First-principles data

Task: estimate the MACE-MPA-0 (machine-learned potential) result for Cs3SeO4H (P-43m) (on the lattice of Cs3SO4H) (remark: without LO-TO splitting).
Answer: highest optical phonon frequency at Γ 748 cm-1

Q: What does r²SCAN give for Na2TlInBr4 (P2/m, #10) (uniaxial strain ε = +1.5% along [100]) (remark: without LO-TO splitting)?
A: The highest optical phonon frequency at Γ is 151 cm-1.

Task: estimate the SevenNet-l3i5 (machine-learned potential) result for Hf2Zr3VN6 (P-62m, #189) (remark: without LO-TO splitting).
Answer: highest optical phonon frequency at Γ 732 cm-1

Q: What does PBEsol0+SOC give for CaCdO2 (P3121, #152) (remark: without LO-TO splitting)?
A: The highest optical phonon frequency at Γ is 543 cm-1.